{"formula": "α-AlF₃(011̄2) with a single AlF₃ ad-unit", "case": "reaction Al(SCH3)* + F* + CH3SH(g) → Al(SCH3)2* + HF(g) at the added Al atom (originally bonded to 5 F), lateral cell area of 1.92 nm²", "xc": "ωB97M-V//r2SCAN+rVV10", "remark": "not checked against measurements", "reaction energy of the ligand uptake step [eV]": 0.51}
{"formula": "amorphous HfO₂ with 6.7×10¹⁴ F atoms/cm²", "case": "reaction HfBr* + F* + SiBr4(g) → HfBr2* + SiFBr3(g) at a top Hf atom (originally bonded to 5 F and 1 O), lateral cell area of 1.19 nm²", "xc": "rev-vdW-DF2//r2SCAN+rVV10", "remark": "not checked against measurements; a state may be metastable; one patch of a glass that a learned potential made; the surface is metastable, as it has a lower form", "reaction energy of the ligand uptake step [eV]": -0.15}